Computed values

Gd3Sc3TeO12 (space group #146); PBEsol+SOC (remark: doubtful); reciprocal of the direction-averaged inverse hole effective mass 2.636 m0
ZnCd4S4Te (space group #82); vdW-DF-cx (remark: doubtful: it includes the strain energy of another functional's geometry); formation energy -0.61 eV per atom
CaRhNiSi2 (space group #119); DFT (r2SCAN); V/N 15.8 Å³ per atom
BaVNiP2 (space group #119), under biaxial strain of -0.8% in the (110) plane; SevenNet-0 (machine-learned potential); V/N 19.1 Å³ per atom
Ag5AuZn4 (space group #5); DFT (LDA); N(E) within ~0.4 eV of E_F 0.254 states/eV per atom
B20 PdAl; r2SCAN+rVV10; V/N 14.3 Å³ per atom
Mg2CuAlSe4 (space group I-42m); DFT (PBEsol); electron effective mass 0.15 m0
LaHgHfBi3 (space group P21/m); HISS; N(E) within ~0.4 eV of E_F 0.285 states/eV per atom
La2Co2NiPtAs4 (space group #21); PBEsol+SOC; N(E) within ~0.4 eV of E_F 0.756 states/eV per atom; maximum site-projected spin moment 0.855 μB; largest orbital moment magnitude on any atom 0.058 μB
ScAu4 (space group I4/m), +2.4% uniaxial strain along [110]; hybrid DFT (HSE06) (remark: without LO-TO splitting); top zone-centre optical mode 219 cm^-1
BaSrSi (space group Pnma); DFT (PBEsol); formation energy -0.39 eV per atom
Hf3IrAl3Si2 (space group #189); MACE-MPA-0 (machine-learned potential); G_Hill 77.72 GPa; VRH-averaged elastic modulus E 199.4 GPa; elastic constant C11 226.1 GPa; elastic constant C12 99.50 GPa; elastic constant C13 120.5 GPa; elastic constant C33 252.5 GPa
NaCeSe2 (space group #166); hybrid DFT (HSE06); maximum site-projected spin moment 0.987 μB
ScHfTi2C4 (space group P2/m); DFT (r2SCAN); C-site bond length averaged over the 6 nearest neighbours 2.245 Å
K2HgSiSe4 (space group #121), +2.4% strain along [001], no Poisson relaxation; DFT (LDA); E_strained − E_unstrained 3.016 meV atom⁻¹; uniaxial stress σ (positive in tension) 1.867 GPa
Ag4Sn (space group #12); DFT (PBEsol); K_0 105 GPa